Calculated properties

MS-B86bl gives SrCa2Cd3Se6 (C2) (remark: doubtful: the cell and its end members may not have kept one structure) a ΔE_mix vs. C2/m SrCa5Se6 and C2/m SrCd5Se6 of 21.26 meV/atom.
r²SCAN gives SrCa4CdSe6 (C2/m) (remark: doubtful: the cell and its end members may not have kept one structure) a ΔE_mix vs. C2/m SrCa5Se6 and C2/m SrCd5Se6 of 15.24 meV/atom.